First-principles data

Formula & Symmetry & System & Method & Result \\
\hline
BiSeBr & P21/m & fixed BiSeI cell & rev-vdW-DF2 & median energy of the optical transitions 3.759 eV \\
C26H10N4Se4 & P-1 & - & SevenNet-0+D3(BJ) (machine-learned potential) & formation energy 0.16 eV/atom \\